DFT results

Formula & Space group & Functional & Energy of formation [eV per atom] \\
\hline
K2UCl8 & C2/m & r2SCAN+rVV10 & -1.91 \\
Mg8Cu2In & C2/m, no. 12 & r²SCAN & -0.02 \\
Li2ZnHfO4 & I-4m2, no. 119 & r²SCAN & -2.62 \\
CrZrF6 & I4/mmm, no. 139 & r2SCAN+U & -3.52 \\